HLE16 predicts that Hg substituting for Na (site 2 of 2) in Na2CaSnBr6 (space group R3) (1 in 6) has a net spin magnetization integrated over the cell of 1.008 Bohr magnetons and a max. atomic spin moment m_s of 0.477 Bohr magnetons.

GGA-PBEsol gives Mn substituting for Zn (site 3 of 3) in 6H-ZnS (space group P63mc) (1 in 18) a net spin magnetization integrated over the cell of 5 Bohr magnetons and a max. atomic spin moment m_s of 4.088 Bohr magnetons.

GGA-PBEsol gives neutral O_i in La3MnGaS7 (space group P6_3, no. 173) (24-atom cell) (remark: not the ground state) a net spin magnetization integrated over the cell of 10 Bohr magnetons and a max. atomic spin moment m_s of 4.166 Bohr magnetons.

optB88-vdW gives P_O in Ba2LaTaO6 (space group R-3, no. 148) (1 in 18) (remark: doubtful: the moment doesn't fit the electron count, so bands are partly filled on this k-mesh) a net spin magnetization integrated over the cell of 0.604 Bohr magnetons and a max. atomic spin moment m_s of 0.405 Bohr magnetons.

GGA-PBEsol gives Ag_Sn in ilmenite CdSnO3 (12.5% Ag) a net spin magnetization integrated over the cell of 1 Bohr magnetons and a max. atomic spin moment m_s of 0.335 Bohr magnetons.

AM05 predicts that Te_Nb in ferroelectric LiNbO3 (12.5% Te) (remark: doubtful) has a net spin magnetization integrated over the cell of 0.406 Bohr magnetons and a max. atomic spin moment m_s of 0.075 Bohr magnetons.

GGA-PBEsol gives Ce_La (16-fold site) in La3NPSb (space group P2_1/m, no. 11) (1 in 12) (remark: doubtful) a net spin magnetization integrated over the cell of 0.320 Bohr magnetons and a max. atomic spin moment m_s of 0.101 Bohr magnetons.

GGA-PBEsol predicts that Pt substituting for Mg (site 2 of 2) in Mg2SiO4 (space group P-3m1) (25% Pt) has a net spin magnetization integrated over the cell of 2 Bohr magnetons and a max. atomic spin moment m_s of 1.224 Bohr magnetons.

r2SCAN+rVV10 predicts that neutral V_H (site 1 of 2) in GeSH2 (space group Cm, no. 8) (36-atom cell) has a net spin magnetization integrated over the cell of 1 Bohr magnetons and a max. atomic spin moment m_s of 0.242 Bohr magnetons.

r²SCAN gives W_Ta in K4Ta3NbO12 (space group Im-3m, no. 229) (1 in 6) (remark: doubtful) a net spin magnetization integrated over the cell of 0.333 Bohr magnetons and a max. atomic spin moment m_s of 0.057 Bohr magnetons.

AM05 predicts that Sb_Mg in wurtzite MgSe (1 in 24) has a net spin magnetization integrated over the cell of 1 Bohr magnetons and a max. atomic spin moment m_s of 0.570 Bohr magnetons.

GGA-PBEsol predicts that a neutral K vacancy (site 2 of 2) in K4Ag2SbBi (space group Amm2) (32-atom cell) (remark: doubtful) has a net spin magnetization integrated over the cell of 0.257 Bohr magnetons and a max. atomic spin moment m_s of 0.042 Bohr magnetons.